Computed values

monoclinic hafnia (space group P21/c), Ta_{Hf}-Y_{Hf} associate, charge -1, spin 1/2, about C1 symmetry, nucleus: Y with 7 O at 2.17 to 2.36 Å, part of the defect, 3.31 Å from the atom with the most spin | r²SCAN on HSE06 geometries | net unpaired spin inside the atomic Voronoi polyhedron: 0.001 electrons